Computed values

Ge substituting for In (site 2 of 2) in In2Ga2AsSb3 [Pm] (1 in 8) was studied in HSE06, where its calculated energy separation between the highest filled and lowest empty states equals 0.000 eV.
Within HSE06, a neutral antimony self-interstitial in orthorhombic Ta2Ir2AlSb [Fdd2, #43] (supercell size: 24 atoms) is found to have a calculated energy separation between the highest filled and lowest empty states of 0.000 eV.
triclinic U2SiGeO7N [P1, #1] (two widely spaced dopants) was studied in HSE06, where its calculated energy separation between the highest filled and lowest empty states equals 1.214 eV, its net spin magnetization integrated over the cell equals 6 Bohr magnetons and its largest local magnetic moment (spin contribution) equals 1.543 Bohr magnetons.
Within SCAN+rVV10, zinc-blende InAs [F-43m, #216] is found to have a calculated energy separation between the highest filled and lowest empty states of 0.000 eV.
Within AM05, monoclinic InGa5As5Sb [Pm, #6] (remark: doubtful: the k-points may have missed a band edge, or a crossing of bands) is found to have a calculated energy separation between the highest filled and lowest empty states of 0.096 eV.
Sb substituting for Te in Cd2HgSe2Te [P3m1] (1 in 4) was studied in HSE06, where its calculated energy separation between the highest filled and lowest empty states equals 0.000 eV.
Within N12, Cd5HgS2Te4 [P3m1] is found to have a calculated energy separation between the highest filled and lowest empty states of 0.039 eV.
Within HSE06, stannite Cu2CdSnSe4 is found to have a calculated energy separation between the highest filled and lowest empty states of 0.608 eV.
A neutral vacancy on the indium sublattice (site 2 of 2) in rhombohedral In2Ga5PAs6 [R3m, #160] (supercell size: 42 atoms) was studied in HSE06 (remark: doubtful: the moment doesn't fit the electron count, so bands are partly filled on this k-mesh), where its calculated energy separation between the highest filled and lowest empty states equals 0.000 eV, its net spin magnetization integrated over the cell equals 1.499 Bohr magnetons and its largest local magnetic moment (spin contribution) equals 0.296 Bohr magnetons.
Within MS0, a neutral vacancy on the phosphorus sublattice (site 2 of 3) in rhombohedral Ga4P3Sb [R3m, #160] (supercell size: 32 atoms) is found to have a calculated energy separation between the highest filled and lowest empty states of 0.000 eV.
Within TASK, a neutral Al interstitial in Mg3Al2Se6 [R3] (33-atom cell) is found to have a calculated energy separation between the highest filled and lowest empty states of 0.893 eV.
Within mBEEF, a neutral vacancy on the silicon sublattice (site 3 of 7) in rhombohedral GeSi11 [R3, #146] (supercell size: 48 atoms) is found to have a calculated energy separation between the highest filled and lowest empty states of 0.000 eV.
Within DSH, a selenium substitutional on oxygen (site 2 of 2) in monoclinic AuPO4 [C2/c, #15] (doped with 6.25% selenium) is found to have a calculated energy separation between the highest filled and lowest empty states of 3.380 eV.
A neutral vacancy on the bismuth sublattice in rhombohedral SrBi2Al2O7 [R32, #155] (supercell size: 48 atoms) was studied in r²SCAN+D3(BJ), where its calculated energy separation between the highest filled and lowest empty states equals 0.951 eV.
Silver on a lattice site (site 1 of 3) in open-framework Si (Si24) [Cmcm, #63] (doped with 2.78% silver) was studied in HSE06 (remark: doubtful: a hybrid seldom loses a moment, so this one has probably kept a false state from its start), where its calculated energy separation between the highest filled and lowest empty states equals 0.000 eV, its net spin magnetization integrated over the cell equals 0.000 Bohr magnetons and its largest local magnetic moment (spin contribution) equals 0.001 Bohr magnetons.
A germanium substitutional on antimony in trigonal InSb [P3m1, #156] (substitution level 1/18) was studied in PBEsol, where its calculated energy separation between the highest filled and lowest empty states equals 0.000 eV.
Neutral silicon on the germanium site (site 12 of 13) in trigonal Sn2Ge13Si [P3m1, #156] (supercell size: 48 atoms) was studied in AM05, where its calculated energy separation between the highest filled and lowest empty states equals 0.000 eV.
An arsenic substitutional on selenium (site 1 of 3) in rhombohedral Hg2Zn6S5Se3 [R3m, #160] (substitution level 1/9) was studied in vdW-DF-C09, where its calculated energy separation between the highest filled and lowest empty states equals 0.000 eV.
Within HSE06, Cr substituting for Zn (site 1 of 2) in 4H-ZnS [P63mc] (1 in 16) is found to have a calculated energy separation between the highest filled and lowest empty states of 1.756 eV, a net spin magnetization integrated over the cell of 4 Bohr magnetons and a largest local magnetic moment (spin contribution) of 3.576 Bohr magnetons.
A neutral N-on-P antisite (site 2 of 2) in In4NP3 [Pmm2] (32-atom cell) was studied in HSE06, where its calculated energy separation between the highest filled and lowest empty states equals 0.035 eV.
cubic Ir3In7 [Im-3m, #229] was studied in r2SCAN, where its calculated energy separation between the highest filled and lowest empty states equals 0.000 eV.
A silver substitutional on aluminum (site 1 of 3) in orthorhombic Al4CO4 [Cmc21, #36] (substitution level 1/24) was studied in GW (G0W0 from HSE06), where its calculated energy separation between the highest filled and lowest empty states equals 2.877 eV.
A fluorine substitutional on oxygen (site 4 of 6) in monoclinic AlNbO4 [P2, #3] (substitution level 1/24) was studied in DSH, where its calculated energy separation between the highest filled and lowest empty states equals 4.217 eV and its net spin magnetization integrated over the cell equals 1 Bohr magnetons.
An iodine substitutional on sulfur (site 1 of 4) in triclinic SeS2 [P1, #1] (doped with 12.5% iodine) was studied in PBEsol+SOC (remark: doubtful: the cells may differ in a second way, such as a distortion that only some of them made, so their differences needn't come from the stated change), where its calculated energy separation between the highest filled and lowest empty states equals 0.000 eV.